Formula  Symmetry  System  Functional  Remark  Result
Mg<sub>4</sub>Te<sub>3</sub>Se  #38  -  PET-OMAD-S (machine-learned potential)  -  formation energy -0.9 eV/atom
SrAuSb  #187  -  PET-MAD-S 1.6 (machine-learned potential)  -  lowest optical phonon at the zone centre (negative if imaginary) 36.06 cm⁻¹
BaBO<sub>3</sub>  #1  external pressure of 4.5 GPa  r2SCAN meta-GGA  without LO-TO splitting  highest zone-center phonon 1433 cm-1
FrAgCuPo<sub>2</sub>  #119  -  rev-vdW-DF2  -  computed band gap 0.0 eV
Rb<sub>2</sub>LiBi  #63  under biaxial strain of -2% in the (001) plane  r2SCAN meta-GGA  -  lowest optical phonon at the zone centre (negative if imaginary) 38.23 cm⁻¹
full-Heusler Fe<sub>2</sub>GaV  -  under biaxial strain of -2.25% in the (001) plane  DFT-LDA  -  lowest optical phonon at the zone centre (negative if imaginary) 209.7 cm⁻¹
Ca<sub>2</sub>AuZn<sub>3</sub>  #166  -  HSEsol+SOC  -  volume 20 Å³/atom
RaP<sub>2</sub>O<sub>6</sub>  #162  with the lattice vectors of RaAs<sub>2</sub>O<sub>6</sub>  DFT-LDA  -  mean electronic relative permittivity 3.409; long-wavelength refractive index (mean over directions) 1.846; birefringence (extraordinary less ordinary index) -0.087
Cd<sub>5</sub>S<sub>2</sub>Se<sub>3</sub>  #166  -  DFT-LDA  -  volume 21 Å³/atom
CaGeF<sub>6</sub>  #166  -  PBEsol+D3  -  volume 12 Å³/atom
Nb2Cr3Mo  R-3m  -0.5% biaxial strain in the (0001) plane  r2SCAN+SOC  -  density of states within about 0.2 eV of the Fermi level 1.037 states/eV per atom; energy relative to the unstrained cell 0.595 meV/atom; mean in-plane stress, positive in tension -1.493 GPa
Al<sub>5</sub>P<sub>2</sub>As<sub>2</sub>Sb  #160  -  DFT-LDA  -  lowest optical phonon at the zone centre (negative if imaginary) 43.76 cm⁻¹
Sc<sub>3</sub>AlN  #194  -  MS-PBEl  -  volume 18 Å³/atom
ZnSc2GeN4  I-4  on the lattice of ZnSc2SnN4  DFT (PBEsol)  -  lowest optical phonon at the zone centre (negative if imaginary) 158.0 cm⁻¹
CsRbInGaO4  I-4  -  AM05  -  mean electronic relative permittivity 3.546; long-wavelength refractive index (mean over directions) 1.883; birefringence (extraordinary less ordinary index) -0.028
NaBaLaCl<sub>6</sub>  #143  -  DFT (PBEsol)  -  formation energy -2.4 eV/atom